reaction Mo(NH2)Cp2* → Mo(NH2)(Cp)* + (Cp)* on Mo/N-terminated β-Mo2N(001)
functional: harmonic transition-state theory on r²SCAN+rVV10//rev-vdW-DF2
remark: the same calculation in rev-vdW-DF2 missed its lab check on barriers; an adsorbate's ring lies on the surface, and has nearly left its metal
log10 of the forward rate coefficient in s⁻¹ at 200 °C: 4.9
log10 of the forward rate coefficient in s⁻¹ at 300 °C: 6.3
log10 of the forward rate coefficient in s⁻¹ at 400 °C: 7.3

the reaction O2* → 2 O* on Ru(0001) precovered with 1.3 hfac per nm², 1.59 nm² cell, hfac: hexafluoroacetylacetonate
functional: harmonic transition-state theory on optB88-vdW//rev-vdW-DF2
remark: the same calculation in rev-vdW-DF2 missed its lab check on clean surfaces' barriers; an adsorbed state may be short-lived; it may split as it lands; no saddle was found on the path
log10 of the forward rate coefficient in s⁻¹ at 200 °C: 12.9
log10 of the forward rate coefficient in s⁻¹ at 300 °C: 13.0
log10 of the forward rate coefficient in s⁻¹ at 400 °C: 13.1